According to B2GP-PLYP-D3(BJ)//ωB97X-D3(BJ), the gas-phase dissociation Ta(NtBu)H → Ta(NtBu) + H (remark: not checked against measurements; a ground state's spin is unsure; lacks the spin-orbit correction) has a bond dissociation energy at 0 K of 2.58 eV.
According to r2SCAN-D4//ωB97X-D3(BJ), the gas-phase dissociation NiPr → iPr + N (parent molecule: isopropylnitrene) (remark: not checked against measurements) has a bond dissociation energy at 0 K of 3.01 eV.
According to r2SCAN-D4//ωB97X-D3(BJ), cleavage of the MnI(CO)4–CO bond in gas-phase MnI(CO)5 (remark: not checked against measurements) has a bond dissociation energy at 0 K of 1.43 eV.
At the B2GP-PLYP-D3(BJ)//ωB97X-D3(BJ) level, cleavage of the CF3CH2–OH bond in gas-phase CF3CH2OH (parent molecule: 2,2,2-trifluoroethanol) (remark: not checked against measurements) shows a bond dissociation energy at 0 K of 3.93 eV.
According to r2SCAN-D4//ωB97X-D3(BJ), the gas-phase dissociation Ta(NtBu)(NEt2) → Ta(NtBu) + NEt2 (remark: not checked against measurements) has a bond dissociation energy at 0 K of 3.75 eV.
According to B2GP-PLYP-D3(BJ)//ωB97X-D3(BJ), the gas-phase dissociation TeMe(vinyl) → TeMe + C2H3 (remark: not checked against measurements) has a bond dissociation energy at 0 K of 2.63 eV.
According to r2SCAN-D4//ωB97X-D3(BJ), cleavage of the GeOCl–Cl bond in gas-phase GeOCl2 (remark: not checked against measurements) has a bond dissociation energy at 0 K of 3.27 eV.
At the B2GP-PLYP-D3(BJ)//ωB97X-D3(BJ) level, cleavage of the GeHCl2–F bond in gas-phase GeHFCl2 (remark: not checked against measurements) shows a bond dissociation energy at 0 K of 5.27 eV.